Calculated properties

Crystal, Space group, System, Functional, Remark, Result
B1 CrN, -, "(001) slab, thickness t = 18.2 Å", DFT-PBEsol, not the ground state; doubtful: the cell isn't fully relaxed, density of states within about 0.2 eV of the Fermi level 0.936 states/eV per atom; spin polarisation near the Fermi level 37.57 %; largest spin moment on one atom 2.072 μB
COTi2, "I41/amd, no. 141", "(110) slab, thickness t = 7.5 Å", DFT-PBEsol, -, density of states within about 0.2 eV of the Fermi level 0.480 states/eV per atom
Pt8In, I4/mmm, "(001) surface, 3.9 Å film", DFT-HSE06, -, density of states within about 0.2 eV of the Fermi level 0.780 states/eV per atom
PtAu4Ag4, I4/mmm, "(001) surface, 6.2 Å film", DFT-r2SCAN, "doubtful: the k-mesh, or the interpolation on it, may be too coarse", density of states within about 0.2 eV of the Fermi level 0.314 states/eV per atom
Fe4Hf5Pd, "P4/mmm, no. 123", -, DFT-r2SCAN, -, density of states within about 0.2 eV of the Fermi level 0.340 states/eV per atom
Ni5V, "C2/m, no. 12", "(110) slab, thickness t = 9.4 Å", DFT-r2SCAN, -, density of states within about 0.2 eV of the Fermi level 1.004 states/eV per atom
Ag5Al, -, "(10-10)-oriented film, ~9 Å thick ({11-20} of the parent hexagonal lattice)", DFT-HSE06, doubtful, density of states within about 0.2 eV of the Fermi level 0.232 states/eV per atom
PPd2, "Cmc21, no. 36", "(010) slab, thickness t = 8.3 Å", rev-vdW-DF2, doubtful, density of states within about 0.2 eV of the Fermi level 0.419 states/eV per atom
CuPt3, "P4/mmm, no. 123", "(110) slab, thickness t = 9.7 Å", DFT-r2SCAN, -, density of states within about 0.2 eV of the Fermi level 1.261 states/eV per atom
HfRhRuZr, "F-43m, no. 216", "(110) slab, thickness t = 6.9 Å", HISS+SOC, doubtful, density of states within about 0.2 eV of the Fermi level 0.431 states/eV per atom
AuTa4, -, "(001)-oriented film, thickness ≈ 11 Å, indexed as {110} in the underlying cubic cell, V substituted for the outermost Ta", mBEEF, -, density of states within about 0.2 eV of the Fermi level 1.402 states/eV per atom
Fe2Pt2Pd5, C2/m, "(010) surface, 3.8 Å film", HISS, "doubtful: the cells may be in different spin or electronic states, so their differences needn't come from the stated change", density of states within about 0.2 eV of the Fermi level 0.304 states/eV per atom; spin polarisation near the Fermi level -8.67 %
CoSi, "P21/c, no. 14", "(010) slab, thickness t = 8.7 Å", DFT-r2SCAN, -, density of states within about 0.2 eV of the Fermi level 0.525 states/eV per atom
Al3Co2Ni, "P4/mmm, no. 123", "(101) slab, thickness t = 10.7 Å", DFT-r2SCAN, -, density of states within about 0.2 eV of the Fermi level 0.688 states/eV per atom
Rh3Sn, I4/mmm, "(100) surface, 7.9 Å film", DFT-PBEsol, -, density of states within about 0.2 eV of the Fermi level 1.006 states/eV per atom
Au3Pt, "I4/mmm, no. 139", "(100) slab, thickness t = 4.1 Å", DFT-HSE06, -, density of states within about 0.2 eV of the Fermi level 0.413 states/eV per atom
Au2Pd, "R-3m, no. 166", "(11-20) slab, thickness t = 7.1 Å", DFT-HSE06, doubtful, density of states within about 0.2 eV of the Fermi level 0.385 states/eV per atom
Ag5Al3, "R3m, no. 160", "(11-20) slab, thickness t = 5.8 Å", r2SCAN+D3(BJ)-ATM, -, density of states within about 0.2 eV of the Fermi level 0.261 states/eV per atom
Mn3Fe4, C2/m, "(100) surface, 8.0 Å film", DFT-r2SCAN, -, density of states within about 0.2 eV of the Fermi level 0.489 states/eV per atom; spin polarisation near the Fermi level -40.27 %; largest spin moment on one atom 3.937 μB
Sc2Se, "Pnma, no. 62", "(100) slab, thickness t = 3.6 Å", r2SCAN+D3(BJ)-ATM, -, density of states within about 0.2 eV of the Fermi level 1.341 states/eV per atom
CNO2Sc4, "I4/mmm, no. 139", "(100) slab, thickness t = 4.5 Å", DFT-r2SCAN, doubtful, density of states within about 0.2 eV of the Fermi level 0.382 states/eV per atom
LaIrAl3, I4mm, "(100) surface, 8.6 Å film", DFT-HSE06, doubtful, density of states within about 0.2 eV of the Fermi level 0.491 states/eV per atom
Cu4GaPt, "P-3m1, no. 164", "(11-20) slab, thickness t = 4.1 Å", DFT-r2SCAN, "doubtful: the k-mesh, or the interpolation on it, may be too coarse", density of states within about 0.2 eV of the Fermi level 0.507 states/eV per atom
ScAg8, I4/mmm, "(100) surface, 8.6 Å film", DFT-HSE06, doubtful, density of states within about 0.2 eV of the Fermi level 0.406 states/eV per atom
Cu5Rh, -, "(010)-oriented film, ~7 Å thick, outermost Cu replaced by Ag", DFT-HSE06, -, density of states within about 0.2 eV of the Fermi level 0.304 states/eV per atom
MoTa2W4, "Cm, no. 8", "(010) slab, thickness t = 6.7 Å", DFT-r2SCAN, -, density of states within about 0.2 eV of the Fermi level 0.899 states/eV per atom
Ti2TaRu6Al3, P-3m1, "(10-10) surface, 7.4 Å film", DFT-PBEsol, -, density of states within about 0.2 eV of the Fermi level 0.742 states/eV per atom
HfSbY, "P4/nmm, no. 129", "(001) slab, thickness t = 8.1 Å", DFT-r2SCAN, doubtful, density of states within about 0.2 eV of the Fermi level 0.665 states/eV per atom
AgBaGaMg, "R3m, no. 160", -, DFT-PBEsol, -, density of states within about 0.2 eV of the Fermi level 0.641 states/eV per atom; mean Fermi velocity 3.507 10⁵ m/s; shear modulus (Hill average) 14.32 GPa; Young's modulus (Hill average) 37.96 GPa; elastic constant C11 77.84 GPa; elastic constant C12 29.73 GPa
BaPZn, "C2/m, no. 12", -, DFT-r2SCAN, -, density of states within about 0.2 eV of the Fermi level 0.210 states/eV per atom
TlNiO3, Pnma, "(100) surface, 10.6 Å film", DFT-PBEsol, -, density of states within about 0.2 eV of the Fermi level 0.356 states/eV per atom; spin polarisation near the Fermi level -18.95 %; largest spin moment on one atom 0.452 μB
Au2SnBi, Pmmn, "(100) surface, 8.8 Å film", vdW-DF3-opt1, doubtful, density of states within about 0.2 eV of the Fermi level 0.476 states/eV per atom